Computed values

clean monoclinic HfO2(-111) surface, one impact of a neutral 50 eV Ar atom, incidence at 55° to the normal, projectile path 1.49 Å from O 0.6 Å under the surface top and 0.70 Å from Hf 0.9 Å under the surface top, 0 K slab by DFT-r2SCAN (remark: not checked against measurements; one trajectory, not a mean) => reaction energy for initial slab + free projectile → relaxed slab + outgoing species at rest 2.44 eV
wurtzite aluminium nitride in P63mc, Ge-for-Al substitution paired with a Be-for-Al substitution, charge -1, spin 1/2, about Cs symmetry, nucleus: Al with 4 N at 1.89 to 1.90 Å, 5.19 Å from the atom with the most spin, mean of 2 alike by DFT-HSE06 (remark: this charge is never the stable one; rough, as it's sensitive to the k-mesh; the isotropic part lacks core polarization) => smallest-magnitude principal value of the ²⁷Al hyperfine tensor 19.7 MHz, aluminum-27 A-tensor principal value ranked second by magnitude 19.8 MHz, largest-magnitude principal value of the ²⁷Al hyperfine tensor 21.2 MHz
amorphous In-Zn mixed oxide with a molar In-to-Zn ratio of 1:2, Zn atom (bonded to 3 O; to 4 O without the defect; 1.62 Å from the defect) at an O vacancy (charge 0; the missing O was bonded to 1 In and 2 Zn; nearest metals Zn at 1.6 Å, Zn at 1.6 Å, In at 1.9 Å, Zn at 3.3 Å and Zn at 3.4 Å) by HSE06 on r2SCAN geometries (remark: such values missed their lab check; a learned potential made the glass) => ⁶⁷Zn NQCC (C_Q) 30.6 MHz
gaseous GaMe2(iPr-amd), name: (N,N'-diisopropylacetamidinato)dimethylgallium by ωB97X-D3(BJ) => distance from central Ga to ligand C 1.973 Å, distance from central Ga to ligand N 2.024 Å, angle between two Ga–C bonds 125 degrees, θ_C-Ga-N 113 degrees, angle between two Ga–N bonds 65 degrees
amorphous InGaZnO_x (In/Ga/Zn molar ratio 10/1/1), O atom (bonded to 4 In at 2.03 to 2.50 Å), melt-quench model no. 6, without defects by DFT-r2SCAN (remark: such values missed their lab check; a learned potential made the glass) => ¹⁷O QCC (C_Q) -2.89 MHz, quadrupole asymmetry parameter η 0.52
H-precovered InN(0001), reaction site excepted, reaction CH3* + H* → CH4(g) (recombinative desorption) at two neighbouring top atoms (In-CH3 and In-H), H-covered to 0.75 monolayer, 1.30 nm² periodic surface cell by rev-vdW-DF2//r2SCAN+rVV10 (remark: not checked against measurements) => reaction energy ΔE_r to the isolated products 0.15 eV
diamond(001) (2×1), H-covered apart from the site, reaction H(g) + Cl* → HCl(g) (abstraction by a radical) at a surface C atom, neighbouring C site occupied by H, cell area 1.01 nm² by ωB97M-V//r2SCAN+rVV10 with a CCSD(T) cluster correction (remark: not checked against measurements) => pre-reaction adsorption energy, negative when bound 0.01 eV, reaction energy ΔE, separated reactants → separated products -0.51 eV, product-complex energy relative to the separated reactants (products adsorbed, not yet desorbed) -0.70 eV, E_des of the gaseous product 0.19 eV
amorphous Ga-Zn mixed oxide with a molar Ga-to-Zn ratio of 1:2, Zn atom (bonded to 5 O at 1.94 to 2.31 Å), melt-quench model no. 3, without defects by HSE06 on r2SCAN geometries (remark: such values missed their lab check; a learned potential made the glass; the sign means little, as η is near 1) => ⁶⁷Zn NQCC (C_Q) -21.3 MHz
α-quartz silicon(IV) oxide, N-for-O substitution paired with a Hf-for-Si substitution, charge +1, spin 1, about C1 symmetry, nucleus: O with 1 Si at 1.62 Å and 1 Hf at 1.91 Å, 2.73 Å from the atom with the most spin by DD-PBE0 on HSE06 geometries => isotropic part of the ¹⁷O hyperfine tensor -6.38 MHz, ¹⁷O dipolar hyperfine coupling T (A∥ = a_iso + 2T) -2.86 MHz, ¹⁷O NQCC -2.72 MHz, net unpaired spin inside the atomic Voronoi polyhedron 0.031 electrons
PtO(CH2CHCH2)_ads on platinum (111) by RPBE//rev-vdW-DF2 (remark: the same calculation in rev-vdW-DF2 missed its lab check) => reaction energy to form it from solid platinum and gaseous CH4, H2O and H2 5.41 eV
Tl-doped Si3Ge (P-4m2, 1.5×10²¹ cm⁻³, 12.5% of Ge sites substituted), long-range-ordered alloy, periodic impurities in the neutral charge state, lattice vectors from r2SCAN before doping, defect point group -42m by DFT-r2SCAN (remark: not checked against measurements) => ⟨d_NN⟩ around Tl 2.533 Å, off-centre displacement of thallium 0.00 Å, avg. NN bond length of the replaced host atom (undoped) 2.396 Å
ZB gallium monoarsenide, vacant Ga site paired with a Te-for-As substitution, charge 0, spin 1, about C3v symmetry, nucleus: As with 3 Ga at 2.44 to 2.46 Å, with the most spin, mean of 3 alike by PBEsol on HSE06 geometries (remark: the ground state is unsure; probably depends on the cell's size; rough, as it's sensitive to the k-mesh) => C_Q(⁷⁵As) 18.6 MHz
bare Cu2O(111), recoil ejection of Cu from the surface, kick along the outward normal to the Cu atom, which has 1 Cu-O bond to the surface and lies 1.23 Å below the highest atom, 1.24 nm² cell at 0 K, one trajectory after a recoil of 4.418 eV by r2SCAN molecular dynamics (remark: may be off, as the trajectory didn't conserve energy well) => kinetic energy of Cu along the surface normal at t = 138.57 fs 0.73 eV, kinetic energy of Cu along the surface normal at t = 174.57 fs 0.50 eV, kinetic energy of Cu along the surface normal at t = 219.57 fs 0.39 eV
one Sc atom on free-standing monolayer h-BN with a four-atom hole (one N and its three neighbours) whose 6 rim atoms are replaced by O, at the transition state for passing through by r2SCAN+rVV10 => absolute out-of-plane displacement from the sheet mid-plane 0.01 Å, QTAIM charge of Sc 0.82 e, μ_Sc (Hirshfeld) 1.24 Bohr magnetons, total magnetization 1 Bohr magnetons, closest Sc–O distance 2.33 Å, closest Sc–B distance 2.71 Å
zincblende indium monophosphide, P antisite on the In site, charge +1, Td symmetry, local vibrational mode: the 3rd highest of 4, mostly of atoms other than the defect's P, in a phonon gap by DFT-r2SCAN (remark: the structure changed as it relaxed; the cell may be too small; less sure, as it changed much with one k-point) => highest proportion of the mode's vibrational kinetic energy localised on any one of the 3 P neighbours 2.35 Å from the P of the defect 0.25, mode kinetic energy fraction on the 2nd largest contributor of the 3 P neighbors 2.35 Å from the defect's P 0.22, mode kinetic energy fraction on the 3rd largest contributor of the 3 P neighbours 2.35 Å from the defect's P 0.22, fractional contribution to the mode kinetic energy from one P neighbor 2.36 Å from the defect's P 0.21
Zn monomer on W(211) by transition-state theory on PBEsol (remark: the same calculation in r2SCAN+rVV10 missed its lab check on barriers) => per-path rate constant for hopping in the direction with the second-lowest barrier at 25 °C 0.00012 s⁻¹, per-path rate constant for hopping in the direction with the second-lowest barrier at 100 °C 0.25 s⁻¹, per-path rate constant for hopping in the direction with the second-lowest barrier at 250 °C 1600 s⁻¹, per-path rate constant for hopping in the direction with the second-lowest barrier at 400 °C 200000 s⁻¹